First-principles data

cyclic CH(O)CHCHCHCHCH adsorbed on the Ru(10-11) surface / RPBE//rev-vdW-DF2 (remark: the same calculation in rev-vdW-DF2 missed its lab check) / formation energy (against H2O(g), CH4(g) and H2(g)): 7.00 eV
hafnium silicate (space group I4_1/amd), Al_Hf center / r²SCAN with HSE06 band edges + a polaron self-interaction correction (remark: a charge may not be stable; such peaks were too low in GaN; this method missed its lab check on levels) / emission peak if radiative (electron capture at charge 0): 4.71 eV